Calculated properties

TaTiFe4 [F-43m, No. 216] was studied in AM05, where its V/N equals 12.3 Å^3/atom.

Sr3GeO5 [P-43m, No. 215] was studied in r²SCAN+D3(BJ), where its theoretical electronic band gap equals 2.86 eV.

InScO3 [R32] was studied in HISS, where its theoretical electronic band gap equals 5.44 eV.

Within vdW-DF3-opt1, TiSnTe4 [P3m1, No. 156] is found to have a formation energy from the elements of -0.36 eV atom⁻¹.

Na2CsNbO4 [I-42m] (-3% biaxial strain in the (001) plane, other dimensions held) was studied in HSE06 (remark: without LO-TO splitting), where its top zone-centre optical mode equals 845 cm-1.

L12 Pt3Ni (under +4.5% shear between [110] and [001]) was studied in PBEsol (remark: without LO-TO splitting), where its top zone-centre optical mode equals 220 cm-1.

Within r²SCAN, delta-Pd2Al3 [P-3m1] (at 1.5 GPa) is found to have a lowest optical-branch frequency at the BZ center (negative for an imaginary mode) of 151.6 cm-1.

Experiment gives unstrained TeO2 (P41212) a static permittivity of 23.4 (single crystal, 298 K). γ-TeO2 [P212121] (-2.4% uniaxial strain along [100]) was studied in PBEsol, where its static dielectric constant equals 19.0.

Within PBEsol, Sr2MnCdO2Se2 [Cm, No. 8] (with the lattice vectors of Sr2MnZnO2Se2) is found to have a maximum phonon frequency at Γ (simulation cell) of 616.9 cm-1 and a highest spin moment of any atom of 3.497 μ_B.

Li2CdSnTe2Se2 [Fmm2, No. 42] was studied in r²SCAN (remark: doubtful), where its average electron effective mass equals 0.27 m₀.

CaRuCu2 [R3m, No. 160] was studied in r²SCAN+rVV10, where its D(E) averaged from about 0.2 eV below to about 0.2 eV above EF equals 0.653 states/eV per atom and its ⟨vF⟩ equals 2.636 10⁵ m/s.

Within PBEsol, La4Te2Se2H3F [Cm, No. 8] is found to have a V/N of 20.9 Å^3/atom.

Within r²SCAN, La2RuCu3 [R-3m, No. 166] is found to have a crystal density of 8.752 g/cm³, an average nearest-neighbor distance ⟨dNN⟩ of 2.768 Å, a lattice parameter a of 5.180 Å, a lattice constant c of 13.95 Å and an average distance from the Cu site to its 6 nearest neighbors of 2.648 Å.

BBr3 [P63/m, No. 176] (under 3 GPa pressure) was studied in HSE06+D3 (remark: without LO-TO splitting), where its top zone-centre optical mode equals 826 cm-1.

Within SOGGA11, RuPt5 [Cmmm] is found to have a D(E) averaged from about 0.2 eV below to about 0.2 eV above EF of 1.538 states/eV per atom.

Sr4Ir4AlSnSi2 [I4mm] was studied in MACE-MPA-0 (machine-learned potential), where its transverse sound velocity vt of the polycrystalline aggregate equals 2.038 km s⁻¹ and its Debye characteristic temperature from elastic data equals 230.4 K.